H2KRb (P4/mmm), O_H, 25% O / HSE06 / calculated maximum bandgap in the neighbourhood of the Fermi energy: 4.420 eV / calculated ε(lowest unoccupied) − ε(highest occupied): 0.024 eV / total spin magnetic moment of the cell: 1 μ_B / largest local magnetic moment (spin contribution): 0.685 μ_B